Within PBEsol on r2SCAN geometries, amorphous Ir45Ta55 with one Ir atom replaced by Ta (mean over sites) (remark: the same calculation in r2SCAN missed its lab check; a learned potential made the glass; some hops end in hardly any well; only 1 site gave a value; sites were chosen for an easy hop of the host's atom) is found to have an activation energy of the vacancy hop relative to Ir's own (barrier difference less binding) of -0.43 eV.
Within r2SCAN ΔSCF, a Ge–Ge defect pair (Ge_Si–Ge_Si) in 4H-SiC in P63mc, no. 186 (4H polytype, charge 0, on the Si site with 4 C at 1.89 to 1.90 Å, atom: C with 2 Si at 1.86 to 1.87 Å and 2 Ge at 1.94 to 1.95 Å, 1.9 Å from the defect) (remark: such values missed their lab check) is found to have a core-level C 1s binding-energy shift (relative to the same site in the perfect crystal) of 0.07 eV, a core-level C 1s binding-energy shift (relative to the mean over C's sites in the perfect crystal) of 0.10 eV, an initial-state part of the C 1s shift (relative to the same site in the perfect crystal) of 0.25 eV and a final-state (screening) part of the C 1s shift (relative to the same site in the perfect crystal) of -0.18 eV.
Within PBEsol at r2SCAN's lattice, N on O's site next to Sr on La's site in rhombohedral LaAlO3 in R-3c (charge +2, C1 symmetry) is found to have a mean distance from N to 2 O neighbours (for the defect's N) of 1.479 Å.
One impact of a neutral 5 eV Cl atom on fluorinated m-HfO2(-111) (18.3 F/nm²) (incident along the normal, aimed at a point 0.1 Å from the highest Hf atom, on a line that passes 0.54 Å from F 1.8 Å above the top and 0.10 Å from Hf at the top, slab at 0 K, at the moment of the greatest force on the projectile) was studied in r2SCAN (remark: not checked against measurements; one trajectory, not a mean), where its potential energy (relative to the slab at rest and the projectile far away) equals 2.11 eV.
Ir on Zr's site in monoclinic ZrO2 in P21/c (charge +3, spin 2, about C1 symmetry, nucleus: O with 1 Ir at 1.94 Å and 3 Zr at 2.31 to 2.76 Å, 1.94 Å from the atom with the most spin) was studied in DD-PBE0 on HSE06 geometries, where its isotropic ¹⁷O hyperfine coupling a equals -7.32 MHz, its axial ¹⁷O hyperfine coupling b (A∥ = a + 2b) equals -6.24 MHz, its quadrupole coupling eQVzz/h of ¹⁷O equals -3.86 MHz and its net spin on the atom (in its Voronoi cell) equals 0.294 electrons.
Within r2SCAN+rVV10, a shorted capacitor of polar (Pca21) ZrO2 (001) between Si-ended WSi2(001) electrodes (8 cation planes thick, tetragonal WSi2 strained to fit the film, abrupt single-domain model, polarization counted from cubic fluorite, polarized from bottom to top, with one O moved from the film's outermost layer into the electrode at the top interface, one per 53 Å², neutral cell, planes counted from the interface that the polarization points away from) (remark: not checked against measurements) is found to have an out-of-plane polar cation-anion offset in cation plane 2 of 0.29 Å, an out-of-plane polar cation-anion offset in cation plane 3 of 0.30 Å, an out-of-plane polar cation-anion offset in cation plane 4 of 0.30 Å, an out-of-plane polar cation-anion offset in cation plane 5 of 0.31 Å, an out-of-plane polar cation-anion offset in cation plane 6 of 0.32 Å and an out-of-plane polar cation-anion offset in cation plane 7 of 0.32 Å.
Within optB86b-vdW, AbBcBbA BcCaCcB-stacked bilayer WSi2N4 with parallel layer orientation (under a vertical pressure of 1 GPa, sites lettered from the bottom, anions in capitals) (remark: not checked against measurements) is found to have a valence band maximum relative to the vacuum above of -5.106 eV and a conduction band minimum relative to the vacuum above of -3.224 eV.
Within HSE06, a Ti–Mg defect pair (Ti_In–Mg_In) in c-In2O3 (charge +1, spin 1/2, on the In site with 6 O at a mean 2.18 Å and the In site with 6 O at a mean 2.19 Å, about C1 symmetry, nucleus: O with 1 Ti at 1.93 Å and 3 In at 2.32 to 2.48 Å, 2.25 Å from the atom with the most spin) (remark: a lower, rearranged state exists) is found to have an isotropic ¹⁷O hyperfine coupling a of -49.9 MHz, an axial ¹⁷O hyperfine coupling b (A∥ = a + 2b) of -49.5 MHz, a quadrupole coupling eQVzz/h of ¹⁷O of -3.92 MHz, a field-gradient asymmetry η of 0.04, a net spin on the atom (in its Voronoi cell) of 0.303 electrons and a net s spin on the atom (in its PAW sphere) of 0.008 electrons.
the reaction Cu(acac)2* → Cu(CH3C(O)CHC(CH2)O)(acac)* + H* on Al/Cu-terminated η2-CuAl(001) (axes b < c < a) (acac: acetylacetonate) was studied in rev-vdW-DF2 (remark: this method puts whole depositions too far uphill), where its reaction energy (each species adsorbed separately) equals -0.75 eV.
Within r2SCAN, diffusion of the interstitial B along the Σ11 (113)[1-10] symmetric tilt grain boundary in fluorite CoSi2 (remark: not checked against measurements; a path might leave an antisite behind; the defect's lowest form includes an antisite, and might come apart; some host atoms leave their sites in the lowest form) is found to have a migration barrier in the easiest direction minus the bulk's of -0.93 eV and a migration barrier in the easiest direction minus the bulk's, plus the segregation energy of -0.89 eV.
Within r2SCAN ΔSCF on HSE06 geometries, a Ge atom (bonded to 1 Si at 2.41 Å and 2 Ge at 2.46 to 2.52 Å; 2.1 Å from the defect's centre; 6.2 Å into the Si0.5Ge0.5 from the interface) at a Si vacancy (charge -1; spin moment 1 μB; 4.9 Å into the Si0.5Ge0.5 from the interface) in a stack of Si0.5Ge0.5 grown pseudomorphically on Si(001) (remark: atoms' shifts narrowly missed their lab check; one small model of the interface; the mean of any spin-split line) is found to have a core-level Ge 2p binding-energy shift (relative to the same atom without the defect) of -0.75 eV.
Within PBEsol, Si at the Σ7 (111) twist grain boundary in fcc Cu (one solute atom per 1.16 nm²) (remark: only its sign in r2SCAN was checked against measurements) is found to have a Rice-Wang change in the work of separation per solute atom (negative if embrittling) (solute at its most stable site on either fracture surface) of -0.29 eV.
Within r2SCAN, an O atom (bonded to 1 In and 2 Ga; 2.77 Å from the defect) at an O vacancy holding one H (charge +1; as H on metal; the missing O was bonded to 1 In, 1 Ga and 1 Zn; nearest metals Ga at 2.1 Å, Zn at 2.1 Å, In at 2.7 Å, Ga at 2.7 Å and Zn at 3.1 Å) in In-Ga-Zn oxide (amorphous, 1:4:1 metal atomic ratio) (remark: not checked against measurements; a learned potential made the glass; without the cell's charged background, about 0.2 eV higher per unit of positive charge; with the core hole its sign may differ) is found to have an initial-state O 1s binding-energy shift (relative to its element's mean in the defect-free film) of 0.35 eV and an initial-state O 1s binding-energy shift (relative to the same atom without the defect) of 0.20 eV.
Within HSE06, an As dopant on an O site (As_O) in sapphire (Al2O3) (net spin 0 μB at charge +5 and 1 μB at charge +4) (remark: it has rearranged away from the named sites; an unsure charge correction) is found to have a mass-weighted displacement ΔQ between the charge states (+5/+4) of 1.71 amu^½ Å and a largest displacement of an atom between the charge states (+5/+4) of 0.14 Å.
Ti substituting for Ni at the coincidence interface of NiAl(110) with N-terminated wurtzite AlN(000-1) (one solute atom per 0.93 nm², matched at 8:11 surface cells, rotated by 12.4°, AlN strained by 3.7% and -2.7%) was studied in RPBE (remark: not checked against measurements; an idealized interface, with no sites tried inside the AlN), where its segregation energy from a substitutional site in bulk NiAl (negative if bound) (most stable site) equals -1.86 eV.
Within HSE06 on r2SCAN geometries, an O atom (of a hydroxyl; neighbours Ga at 1.89 Å (which has 4 O), Ga at 2.10 Å (6 O); H at 0.967 Å; 0.97 Å from the defect) at interstitial H (charge -1; as a hydroxyl; nearest metals Ga at 2.4 Å, Ga at 2.5 Å, Ga at 2.8 Å, Ga at 3.0 Å and Ga at 3.2 Å) in amorphous Ga-Zn oxide (Ga:Zn = 5:1) (remark: such values missed their lab check; a learned potential made the glass; metals trap two of the electrons; includes a lasting rearrangement of the glass; the sign means little, as η is near 1) is found to have a quadrupole coupling C_Q of ¹⁷O of 7.36 MHz and a field-gradient asymmetry η of 0.79.
Within r2SCAN on HSE06 geometries, a Si–Al defect pair (Si_Ge–Al_Ge) in rutile GeO2 in P42/mnm, no. 136 (charge 0, spin 1/2, about Cs symmetry, nucleus: Si with 6 O at 1.75 to 1.94 Å, part of the defect, 1.94 Å from the atom with the most spin) (remark: the isotropic part lacks core polarization) is found to have an isotropic ²⁹Si hyperfine coupling a of 14.4 MHz and an axial ²⁹Si hyperfine coupling b (A∥ = a + 2b) of -0.07 MHz.
interstitial O near the interface of amorphous Al2O3 on amorphous InGa3Zn2O8 (0.8 Å into the amorphous InGa3Zn2O8 from interface 1, bonded to 1 O + 1 Zn at charge +1, bonded to 1 Al + 1 Ga + 1 Zn at charge -2) was studied in HSE06 (remark: one site in one model; this method missed its lab check), where its transition level above valence band of amorphous InGa3Zn2O8 (+1/0) equals 1.69 eV, its transition level below conduction band of amorphous InGa3Zn2O8 (+1/0) equals 1.17 eV, its transition level above valence band of amorphous Al2O3 (+1/0) equals 1.44 eV and its transition level below conduction band of amorphous Al2O3 (+1/0) equals 4.00 eV.
Within LAK on r2SCAN geometries, a Zn atom (bonded to 4 O; to 3 O without the defect; 3.42 Å from the defect) at an O vacancy holding one H (charge +1; as H on metal; the missing O was bonded to 1 In and 3 Zn; nearest metals Zn at 1.9 Å, Zn at 2.0 Å, In at 2.3 Å, Zn at 2.6 Å and Zn at 3.4 Å) in amorphous InZnO_x (In/Zn = 1/2) (remark: such values missed their lab check; a learned potential made the glass) is found to have a quadrupole coupling C_Q of ⁶⁷Zn of 26.1 MHz.
Within r2SCAN molecular dynamics, one impact of a neutral 50 eV Ar atom on Si(100)-(2×1), with one H on each dimer atom (incident along the normal, aimed at a point 0.1 Å from the middle of the widest gap between the top atoms, on a line that passes 1.91 Å from Si 1.2 Å below the top and 0.15 Å from Si 2.5 Å below the top, slab at 0 K, depths below the host's highest atom, negative above it) (remark: the slab is thin for this impact; one trajectory, not a mean) is found to have a depth of the projectile (at 0.8 fs) of -2.77 Å, a depth of the projectile (at 5 fs) of -2.12 Å, a depth of the projectile (at 9.2 fs) of -1.47 Å, a depth of the projectile (at 13.4 fs) of -0.82 Å, a depth of the projectile (at 17.6 fs) of -0.17 Å and a depth of the projectile (at 22 fs) of 0.48 Å.
Within ωB97M-V/SMD//B3LYP-D4, the aqueous-phase reaction between H3PO4 and Ge(OH)(SiH3)3 giving P(O)(OH)2(OGe(SiH3)3) and H2O (undissociated molecules at 1 mol/L in pure water, no explicit solvent) (remark: checked against only a few measurements) is found to have a Gibbs energy of reaction at 25 °C of -17.6 kJ/mol and an electronic energy of reaction of -37.9 kJ/mol.
Within HSE06 on r2SCAN geometries, an O atom (neighbours Ga at 1.87 Å (which has 5 O), Zn at 1.93 Å (4 O), Zn at 2.00 Å (3 O); 3.2 Å from the defect) at an O vacancy (charge 0; the missing O was bonded to 1 Ga and 3 Zn; nearest metals Zn at 1.6 Å, Zn at 1.6 Å, Zn at 1.9 Å, Ga at 2.2 Å and Ga at 3.2 Å) in amorphous GaZnO_x (Ga/Zn = 1/1) (remark: such values missed their lab check; a learned potential made the glass) is found to have a quadrupole coupling C_Q of ¹⁷O of 4.78 MHz and a field-gradient asymmetry η of 0.58.
Within HSE06+rVV10 on r2SCAN+rVV10 geometries, Zn adatom on free-standing 1L 1H-MoTe2 with one V_Mo point defect (where it lands, in a periodic sheet of 62 atoms) is found to have a highest filled level relative to the vacuum (on the atom's side) of -4.89 eV and a lowest empty level relative to the vacuum (on the atom's side) of -4.09 eV.
Within ωB97M-V/SMD//B3LYP-D4, Si–Cl bond cleavage in SiH3-Cl by HF2⁻ in aqueous solution (3 further explicit waters, etchant at 1 mol/L, associative path) (remark: this method missed its lab check; no saddle was found, so a constrained structure stands in for it) is found to have an electronic energy of the second transition state relative to the separated reactants (Si-Cl breaks) of -74.0 kJ/mol.
V_Al defect in the interface region of Al2O3 on Al0.25Ga0.75N(0001) (0.8 Å into the Al0.25Ga0.75N from interface 1, the Ga face, (0001), of Al0.25Ga0.75N against Al2O3, at a site bonded to 3 N + 1 O, Fermi level at the VBM of Al0.25Ga0.75N, against fcc Al) was studied in r2SCAN (remark: one site in one model; includes a wider rearrangement of the stack; not converged with the cell's size; not checked against measurements), where its formation energy (charge +2) equals 6.63 eV and its formation energy (charge +1) equals 7.77 eV.
Vacancy-mediated Pd diffusion in V2AlC in P63/mmc, no. 194 (on Al's site, paired with a vacancy of Al) was studied in r2SCAN (remark: this method missed its lab check; diffusion in real samples may be far faster), where its activation energy of diffusion with equilibrium vacancies (against bulk Al) equals 4.00 eV.
An O atom (bonded to 3 In and 1 Zn at 2.02 to 2.28 Å) in amorphous In-Ga-Zn oxide (In:Ga:Zn = 4:1:1) (defect-free, quenched sample 6) was studied in r2SCAN with semicore states (remark: such values missed their lab check; a learned potential made the glass), where its quadrupole coupling C_Q of ¹⁷O equals 2.75 MHz.
A surface O atom (bonded to Ti, and to Al of the adsorbate; 0.2 Å below the adsorbate-free surface's top heavy atom) beside the adsorbed product of the step O-H* + AlCl3 → O-AlCl2* + HCl on (001)-oriented anatase TiO2 after surface hydroxylation (4.7 × 10¹⁴ terminal OH groups/cm²) (coverage 0.78 per nm²) was studied in PBEsol ΔSCF on r2SCAN+rVV10 geometries (remark: its lab check passed, but had no case like this; the real surface's full reconstruction is left out; the product may have lower forms), where its core-level O 1s binding energy (from the vacuum level of the adsorbate-free surface, calibrated to one measured line) equals 535.72 eV and its core-level O 1s binding-energy shift (relative to the substrate's own line) equals 0.03 eV.
Within HSE06 on r2SCAN geometries, an In atom (bonded to 5 O; 3.64 Å from the defect) at interstitial H (charge -1; as H on metal; nearest metals Ga at 1.6 Å, Zn at 2.2 Å, Zn at 2.6 Å, Ga at 3.1 Å and Ga at 3.2 Å) in In-Ga-Zn oxide (amorphous, 1:2:1 metal atomic ratio) (remark: such values missed their lab check, which had only other elements; a learned potential made the glass; usually not the lowest form at this charge; includes a lasting rearrangement of the glass) is found to have a quadrupole coupling C_Q of ¹¹⁵In of -92 MHz.
Si–N bond cleavage by H3PO4 together with H3O⁺ in the silicon nitride cluster model Si(NHSiH3)(OH)2-NHSiH3 in aqueous solution (3 further explicit waters, etchant at 1 mol/L, its parts already together, associative path) was studied in r2SCAN-D4/SMD//B3LYP-D4 (remark: this method missed its lab check; the change with temperature is unreliable; ωB97M-V's Si-N barriers are far below those from measured etch rates), where its log10 of the Eyring rate per bond in s⁻¹ (80 °C, 1 mol/L of preassociated etchant) equals 6.8 and its log10 of the Eyring rate per bond in s⁻¹ (160 °C, 1 mol/L of preassociated etchant) equals 5.8.
Cleavage through a sheet of Fe on Rh sites in the (111) plane of Rh in Fm-3m (4.0 Fe per nm² or 1 per 4 primitive cells of the plane, neutral cell, cut between atomic planes 2.19 Å apart, with Fe on the relaxed surface after cleaving) was studied in r2SCAN (remark: r2SCAN probably overstates the clean faces' magnetism), where its work function (of the face with Fe) equals 5.0 eV.
the reaction Cu(P(CH3)3)(acac)* → Cu(CH3C(O)CHC(CH2)O)(P(CH3)3)* + H* on Al-terminated θ-CuAl2(001) precovered with 5.5 C2H5 per nm² (1.83 nm² cell, acac: acetylacetonate) was studied in RPBE//rev-vdW-DF2 (remark: the surface itself rearranges; the layer rearranges into a higher form than its reference, and a lower one may exist; it binds differently on the clean surface), where its energy of the transition state less that on the clean surface, both relative to the gas equals 4.69 eV.